[r2SCAN+rVV10] near-interface trivalent germanium (two Ge back bonds, one O back bond), GeO2 on Ge(001), 0.9 Å into the Ge from interface 1, total charge 0, reaction: among the atoms of Ge-H + HCl, a step that breaks Ge-H and O-H and forms Ge-Cl and H-H (remark: one path at one site in one model; not checked against measurements): reactant-state energy measured from the neutral passivated site and a gas-phase HCl molecule at infinite separation = -0.02 eV